DFT results

formula; case; theory; remark; log10(equilibrium coverage) of the molecularly adsorbed species at 250 °C, as a fraction of sites and with reactions neglected
methylated amorphous SiO2 (a model of SiOCH), with 2.8 Si-CH3 and 1.4 OH per nm², carrying the product of O-H* + Ru(EtCp)2 → O-Ru(EtCp)* + EtCpH; H2 adsorbed, 1.45 nm² cell, gas at 10 Pa; transition-state theory on rev-vdW-DF2//r²SCAN+rVV10; "not checked against measurements; one patch of a glass that a learned potential made; the precursor's own reaction is doubtful; the slab may have a lower form"; -6.9